At the rev-vdW-DF2//r2SCAN+rVV10 level, HfCl4 adsorbed on a full inhibitor layer of 3-hexyne (bound by hexyne → C6H9* + ½ H2; 3.0 per nm²), less one molecule per cell, on bare Pt(111) (1.67 nm² cell) (remark: not checked against measurements) shows a molecular adsorption energy (negative if bound) of -1.09 eV.

At the harmonic transition-state theory on rev-vdW-DF2 level, the reaction CpH* → (Cp)* + H* on Si-terminated tetragonal MoSi2(112) (remark: this method missed its lab check on barriers; the surface itself rearranges) shows a log10 of the reverse rate constant in s⁻¹ at 300 °C, per site at unit coverages of 5.9.

According to B2GP-PLYP-D3(BJ)//ωB97X-D3(BJ), the gas-phase ion-pair formation e⁻ + SnMe3Cl → SnMe3⁺ + Cl⁻ + e⁻ (remark: not checked against measurements) has a reaction threshold energy from thermochemistry at 0 K of 7.02 eV.

At the r2SCAN level, an In atom (bonded to 5 O and 1 H; to 6 O without the defect; 2.27 Å from the defect) at an O vacancy holding two H (charge +2; as one H on metal and a hydroxyl; the missing O was bonded to 2 In and 1 Ga; nearest metals Ga at 1.9 Å, In at 2.0 Å, In at 2.3 Å, Ga at 3.3 Å and Zn at 3.6 Å) in amorphous InGaZnO4 generated with a cooling rate of 3 K/ps (remark: such values missed their lab check, which had only other elements; a learned potential made the glass) shows a ¹¹⁵In quadrupolar coupling constant C_Q of 255 MHz and a quadrupole asymmetry parameter η of 0.44.

At the r2SCAN-D4//PBE0-D3(BJ) level, the gas-phase reaction Ca(NEt2)2 → Ca(NHEt)(NEt2) + C2H4 (remark: not checked against measurements) shows a reaction enthalpy at 298 K of 90.5 kJ/mol.

According to r2SCAN+rVV10//rev-vdW-DF2, C2H6* → C2H5* + H* on the Al-terminated θ-CuAl2(001) surface (remark: the same calculation in rev-vdW-DF2 missed its lab check) has an activation energy (Ea) relative to the adsorbed reactant state of 1.32 eV and an Ea,app (from the gas-phase reactant) of 1.12 eV.

At the PBEsol (partly with r2SCAN force constants) + T-matrix and Boltzmann transport level, Ce replacing Al in wurtzite AlN (P63mc) (q = +1, defect density 1×10²⁰ cm⁻³, without phonon-carrier scattering, orientational average) (remark: the same calculation in r2SCAN missed its lab check on dopants that give free carriers; the defect's scattering is probably a little low) shows a κph at 300 K for a 20 nm phonon-boundary scattering length of 27.3 W/mK, a κph at 300 K for a 100 nm phonon-boundary scattering length of 54.2 W/mK and a κph at 300 K for a 1000 nm phonon-boundary scattering length of 77.5 W/mK.

At the r2SCAN+rVV10 level, SiF3 on the (101) face of low-cristobalite SiO2 bearing 4.9 single silanol groups per nm² (intact molecule, surface coverage 0.61 nm^-2) (remark: at best metastable, as a reacted form is lower in r2SCAN+rVV10) shows an E_def(surface) of 0.15 eV, a deformation energy of the adsorbate of 0.12 eV, a ΔE_int of the deformed adsorbate and slab of -0.80 eV, a nonlocal dispersion contribution to the adsorption energy of -0.17 eV, a ZPE change on adsorption of 0.03 eV and a largest harmonic wavenumber of the adsorbed species of 914 cm-1.

According to HSE06 on r2SCAN geometries, a Zn atom (neighbours O at 1.93, 1.98 and 2.03 Å; H at 1.73 Å; nearest metal Zn at 3.04 Å; 1.73 Å from the defect) at an O vacancy holding one H (charge 0; as H on metal; the missing O was bonded to 1 Ga and 3 Zn; nearest metals Ga at 1.8 Å, Zn at 1.9 Å, Zn at 2.4 Å, Zn at 2.7 Å and Ga at 2.9 Å) in amorphous In-Ga-Zn oxide (In:Ga:Zn = 1:3:6) (remark: not checked against measurements; a learned potential made the glass; it may ionize in a larger cell; the isotropic part lacks core polarization; this form is never the stable one in HSE06) has a ⁶⁷Zn Fermi contact coupling constant of 87.6 MHz, a smallest-magnitude principal value of the ⁶⁷Zn hyperfine tensor of 83.4 MHz, a ⁶⁷Zn hyperfine coupling Ayy (intermediate-magnitude principal value) of 84.5 MHz and a ⁶⁷Zn hyperfine coupling Azz (largest-magnitude principal value) of 94.8 MHz.

According to r2SCAN+rVV10, the reaction MoCl5 → MoCl4* + Cl* at a full inhibitor layer of trimethoxy(propyl)silane (bound by Si(nPr)(OMe)3 → SiC5H13O2* + CH2O* + ½ H2; 2.0 per nm²) on bare Mo(110) slab (A = 1.54 nm² per cell) (remark: not checked against measurements; the inhibitors move aside, over an unknown barrier) has an adsorbed-product state energy with respect to the isolated reactants of -4.13 eV.

At the transition-state theory on HSE06-D3(BJ)//r2SCAN+rVV10 level, the reaction [C4H9O3P]H* + Hf(NMe2)4 → [C4H9O3P]Hf(NMe2)3* + HNMe2 (Hf(NMe2)4 = tetrakis(dimethylamido)hafnium) at a full inhibitor layer of butylphosphonic acid (bound by BuPO3H2 + OH* → PC4H10O3* + H2O; 5.4 per nm²) on amorphous Al2O3 surface with an OH density of 7.2 nm⁻² (in-plane cell area 1.11 nm², pressure of the gas 10 Pa) (remark: not checked against measurements; a chelated product may be lower; a product has no bond to the surface, and might desorb; one patch of a glass that a learned potential made; other bonds change too; the reference layer relaxed to a lower form; the slab has a lower form; with estimated vibrations) shows an Ea for desorption of the gaseous product (Arrhenius, 250 °C) of 0.52 eV and a log10 of the desorption rate constant of the gaseous product in s⁻¹ at 250 °C of 11.8.

At the r2SCAN level, a Zn atom (bonded to 4 O at 1.87 to 2.08 Å) in amorphous In-Zn oxide (In:Zn = 5:1) (defect-free, quenched sample 2) (remark: such values missed their lab check; a learned potential made the glass; the sign means little, as η is near 1) shows a ⁶⁷Zn NQCC (C_Q) of -23.6 MHz and a quadrupole asymmetry parameter η of 1.